Computed values

GGA-PBE gives TiNbO₄ (titanium niobium oxide) (I4̄m2) a net magnetic moment μ of 0.10 Bohr magnetons per atom.

HSE06@PBE predicts that Na₂TaNbO₆ (sodium tantalum niobium oxide) (R3m) has a calculated VBM–CBM gap of 4.19 eV.

GGA-PBEsol predicts that Ta at the Hf position in t-HfO₂ (under -2% of biaxial strain in the (001) plane, 1 in 8) (remark: doubtful) has a largest on-site spin moment of 0.368 μ_B.

rSCAN gives a sheet of Ge₂P₂Te (P3̄m1) (1 layer) an electron work function of 5.06 eV.

GGA-PBE predicts that a (101̄0) slab of Rh-Pt compound RhPt (R3̄m) (3.9 Å film) has an electron work function of 5.21 eV.

r2SCAN+D3(BJ) predicts that InGaTe₂ (indium gallium telluride) (P6̄m2) has a reciprocal of the direction-averaged inverse hole effective mass of 0.234 m_0, a shear modulus (VRH average) of 13.78 GPa, a Young's modulus (Voigt–Reuss–Hill average) of 34.32 GPa, an elastic tensor component C11 of 65.72 GPa, an elastic tensor component C12 of 18.18 GPa and an elastic tensor component C13 of 7.21 GPa.

LDA gives a sheet of In3GaSe4 (Pm) (2 layers) (remark: doubtful) a valence band maximum below the vacuum level of 5.73 eV.

GGA-PBEsol gives Sc₃InN₄ (scandium indium nitride) (C2/m) a length of lattice vector a of 20.95 Å, a cell length b of 3.200 Å, a c lattice constant of 5.539 Å and a lattice angle β of the conventional cell of 95.39 °.